Simulation summary

1. m-zirconium oxide, C_{O} center, charge +1, spin 1/2, on the O site with 3 Zr at a mean 2.09 Å, about C1 symmetry, nucleus: O with 4 Zr at 2.16 to 2.29 Å, 2.65 Å from the atom with the most spin: DD-PBE0 on HSE06 geometries (remark: this charge is never the stable one) ¹⁷O Fermi contact term -9.66 MHz, electron–nuclear dipolar coupling constant T for ¹⁷O (A∥ = A_iso + 2T) -4.45 MHz, quadrupolar coupling constant χ of oxygen-17 -1.00 MHz, Voronoi spin population of the atom 0.027 electrons
2. (101) surface of α-cristobalite SiO2 with a single-silanol density of 4.9 nm⁻², Hf atom (in C10H18HfNO; bonded to O, N and 5 C, and to O of the surface) of the adsorbed product of the step O-Hf(C5H5)(NMe2)2* + iPrOH → O-Hf(C5H5)(NMe2)(OiPr)* + HNMe2 (earlier: HfCp(NMe2)3 binds at O-H and loses NMe2 as HNMe2), coverage 0.61 per nm²: r²SCAN ΔSCF on r²SCAN+rVV10 geometries (remark: not checked against measurements; the product may have lower forms; less sure for a transition metal in a compound) Hf 4f7/2 core-electron binding energy shift (ΔCEBE) from Hf attached to 3 N and 5 C in gaseous (C5H5)Hf[N(CH3)2]3 1.04 eV, initial-state part of the Hf 4f7/2 shift (relative to Hf bonded to 3 N and 5 C in gaseous HfCp(NMe2)3) 1.35 eV, final-state (screening) part of the Hf 4f7/2 shift (relative to Hf bonded to 3 N and 5 C in gaseous HfCp(NMe2)3) -0.31 eV
3. bare TiN(100), bis(ethylcyclopentadienyl)ruthenium adsorbed on a full inhibitor layer of hexamethyldisilazane (bound by SiMe3(NHSiMe3) → Si2C6H18N* + ½ H2; 1.7 per nm²), 1.78 nm² cell: optB88-vdW//r²SCAN+rVV10 (remark: not checked against measurements; its electronic state is in doubt) energy change on adsorption of the intact molecule (negative if bound) -1.25 eV
4. the gas-phase dissociation In(acac) → In + acac, acac: acetylacetonato: B2GP-PLYP-D3(BJ)//ωB97X-D3(BJ) (remark: not checked against measurements) BDE at 0 K 4.04 eV
5. amorphous In-Zn oxide (In:Zn = 2:1), O atom (bonded to 2 In and 2 Zn; 3.77 Å from the defect) at interstitial H (charge -1; as a hydroxyl; nearest metals In at 2.3 Å, Zn at 2.3 Å, In at 2.4 Å, In at 2.5 Å and In at 2.9 Å): DFT-r2SCAN (remark: such values missed their lab check; a learned potential made the glass; it may ionize in a larger cell; metals trap two of the electrons, and in HSE06 such forms are almost never as stable as charge +1; includes a lasting rearrangement of the glass) C_Q(¹⁷O) -2.65 MHz, ηQ 0.60
6. SiF4 on clean Si(100)-p(2×2) with buckled dimers, coverage 0.85 per nm², intact: r²SCAN+rVV10 (remark: at best metastable, as a reacted form is lower in r2SCAN+rVV10) adsorbate charge state from Bader charge analysis (net charge, electron gain negative) -0.06 e, shift in the local vacuum level above the surface upon adsorption -0.01 eV
7. SiH4* → SiH3* + H* on Mo(110) precovered with 8.0 O/nm², 1.12 nm² cell: rev-vdW-DF2 (remark: this method missed its lab check on clean surfaces' barriers; the layer rearranges into a higher form than its reference, and a lower one may exist; an adsorbed state may be short-lived; it may split as it lands; the top lies below the separated reactants or products) intrinsic activation energy of the surface step, from the adsorbed reactant 0.01 eV
8. bare Ru(0001) surface, dicobalt hexacarbonyl tert-butylacetylene adsorbed, 1.01 nm² cell: optB88-vdW//r²SCAN+rVV10 (remark: not checked against measurements; the adsorbed molecule has a nearly broken bond) energy change on adsorption of the intact molecule (negative if bound) -5.81 eV
9. amorphous Si3N4, surface groups: 4.3 NH2/nm² + 4.3 NH/nm², tetrakis(tert-butoxo)hafnium adsorbed on a full inhibitor layer of acetylacetone (enol) (bound by Hacac + NH2* → C5H7O2* + NH3; 3.4 per nm²), less one molecule per cell,, 1.16 nm² cell: r²SCAN+rVV10 (remark: crowded by its periodic images; one patch of a glass that a learned potential made; the slab has a lower form) d(Hf_mol···O_inh), shortest 2.28 angstrom, precursor Hf height relative to the top of the undisturbed layer (highest heavy atom) 2.4 angstrom, net Bader charge of the adsorbed molecule -0.02 e
10. gas-phase dissociative electron attachment e⁻ + Et2O → OEt + C2H5⁻, parent molecule: diethyl ether: r²SCAN-D4//ωB97X-D3(BJ) (remark: not checked against measurements; a structure keeps a stray imaginary mode) thermochemical reaction threshold ΔE(0 K) 3.62 eV
11. Pca2_1 ZrO2:Ca with 3.12% Ca on the cation sublattice and 1.56% compensating plus 1.56% uncompensated V_O on the O sublattice, stress-free, one quasi-random Zr31CaO62 cell, single domain, axis 1 the long one and 3 along the polarization as counted from fluorite: r²SCAN+rVV10 (remark: not checked against measurements) 33 component of the piezoelectric stress tensor e -1.63 C m⁻², 31 component of the piezoelectric stress tensor e -1.12 C m⁻², 32 component of the piezoelectric stress tensor e -1.74 C m⁻², 15 component of the piezoelectric stress tensor e -0.14 C m⁻², 24 component of the piezoelectric stress tensor e 0.73 C m⁻²
12. aqueous cleavage of the Si-N bond of Si(OH)3-NHSiH3 (a cluster model of silicon nitride) by water (helped by NH4⁺), 3 further explicit waters, etchant at 1 mol/L, associative path: r²SCAN-D4/SMD//B3LYP-D4 (remark: this method missed its lab check) ΔG of the reactant complex vs. separated reactants (25 °C) 14.1 kJ/mol, G(TS1) − G(separated reactants) for Si–O bond formation with H transfer at 25 °C 56.6 kJ/mol, Gibbs free energy of the first intermediate (adduct) relative to the separated reactants at 25 °C 53.0 kJ/mol, ΔG‡ of TS2 (2 H transfers) measured from the separated reactants at 25 °C 44.9 kJ/mol, Gibbs free energy change from the separated reactants to the second intermediate, an adduct, at 25 °C 21.1 kJ/mol, TS3 free energy vs. free reactants (Si-N bond rupture, 25 °C) 29.5 kJ/mol